Calculated properties

formula	space group	system	method	remark	result
TaAu3	Pmmn	-	r2SCAN	without LO-TO splitting	highest-frequency Γ mode without LO–TO splitting 168 cm⁻¹
NaLaIn2I6	R3	-	LAK	doubtful	CBM effective mass 2.24 m_0
MgHfIrAl	F-43m	-	BEEF-vdW	-	minimum optical phonon frequency ω_min at the Γ point (imaginary modes negative) 133.1 cm⁻¹; photon energy at which the absorption coefficient reaches 10 μm⁻¹ 1.659 eV; optical reflectance for 589 nm light 47.68 %; index of refraction at 589 nm 4.960; Im(ñ) at 589 nm 1.549; index of refraction at 193 nm 1.449
HfNiBi	F-43m	+3% (110) biaxial strain	r2SCAN	-	mean atomic volume 21 Å³/atom
MgGaAlSeSTe2	P1	-	GW (G0W0 from r2SCAN)	-	theoretical energy band gap 3.2 eV
B19 VPt	Pmma	under uniaxial strain of +1.5% in the [001] direction	LAK	-	mean density of states in a window of roughly ±0.2 eV centred on EF 1.012 states/eV per atom; average vF 3.152 10⁵ m/s; E_strained − E_unstrained 3.041 meV per atom; σ_uniaxial (tensile > 0) 4.901 GPa
Rh3Ag2Sb	P-3m1	+1.2% biaxial strain in the (0001) plane	LDA	-	mean density of states in a window of roughly ±0.2 eV centred on EF 0.940 states/eV per atom
Cd2SnS2Te	P3m1	on the lattice of Pb2SnS2Te	PET-MAD-S 1.6 (machine-learned potential)	without LO-TO splitting	highest-frequency Γ mode without LO–TO splitting 242 cm⁻¹
Cd3Pt4Ga	I4/mmm	-	PBEsol	-	mean density of states in a window of roughly ±0.2 eV centred on EF 0.257 states/eV per atom; G_VRH 55.28 GPa; isotropic Young's modulus in the Voigt–Reuss–Hill (VRH) scheme 150.1 GPa; elastic tensor component C11 223.8 GPa; elastic tensor component C12 152.9 GPa; elastic tensor component C13 148.3 GPa
Rh3NiGa2	P-3m1	-	vdW-DF-cx	-	net magnetization 0.2 μ_B/atom
Sn2GeSTe2	P3m1	external pressure of 8 GPa	r2SCAN	-	ΔV/V0 -14.84 %
ordered Mg0.25Cd0.75S	R3m	-3% (10-10) biaxial strain	PET-OMAD-S (machine-learned potential)	-	E_strained − E_unstrained 10.31 meV per atom; avg. in-plane stress (+ = tension) -2.305 GPa